| crystal | system | theory | remark | result |
|---|---|---|---|---|
| free pair of neutral titanium and bismuth atoms | lowest electronic state found, relative to the separate atoms | scalar-relativistic PBE0 | not checked against measurements; lacks spin-orbit coupling, which matters here | pair interaction energy at an interatomic distance of 1.1 Å 134.3 eV; pair interaction energy at an interatomic distance of 1.2 Å 91.01 eV; pair interaction energy at an interatomic distance of 1.3 Å 61.01 eV; pair interaction energy at an interatomic distance of 1.4 Å 40.92 eV; pair interaction energy at an interatomic distance of 1.5 Å 27.56 eV; pair interaction energy at an interatomic distance of 1.6 Å 18.18 eV |
| free pair of neutral chlorine and hafnium atoms | lowest electronic state found, relative to the separate atoms | scalar-relativistic MP2 | not checked against measurements | pair interaction energy at an interatomic distance of 0.4 Å 3311.2 eV; pair interaction energy at an interatomic distance of 0.45 Å 2333.1 eV; pair interaction energy at an interatomic distance of 0.5 Å 1666.3 eV; pair interaction energy at an interatomic distance of 0.6 Å 904.4 eV; pair interaction energy at an interatomic distance of 0.7 Å 531.8 eV; pair interaction energy at an interatomic distance of 0.8 Å 326.3 eV |
| free pair of neutral sulfur and lanthanum atoms | lowest electronic state found, relative to the separate atoms | scalar-relativistic PBE0 | not checked against measurements | pair interaction energy at an interatomic distance of 2 Å -4.175 eV; pair interaction energy at an interatomic distance of 2.2 Å -5.789 eV |
| an isolated pair of neutral Mn and Ga atoms | lowest electronic state found, relative to the separate atoms | scalar-relativistic MP2 | not checked against measurements | pair interaction energy at an interatomic distance of 2.2 Å 0.632 eV |